wurtzite-type GaN with lithium substituted on 4.17% and silicon on 8.33% of the cation sites, fully relaxed Ga42Si4Li2N48 supercell, one special quasi-random structure by r2SCAN+rVV10 (remark: not checked against measurements) -> k_t² 1.7 %